First-principles data

orthorhombic lanthanum orthotantalate, (1 1 0) surface, 7.6 Å slab | DFT-r2SCAN | electron affinity 1.55 eV
Ca2ScPd4Ge3 (space group P-4m2, tetragonal) | TM | density of states within about 0.4 eV of the Fermi level 0.572 states/eV per atom
Zr3N2 (space group Immm), neutral N vacancy, 35-atom cell, Zr-rich | DFT-r2SCAN | formation energy 0.14 eV
Au6In5Bi (space group R32, rhombohedral) | DFT-HSE06 | calculated band gap 0.00 eV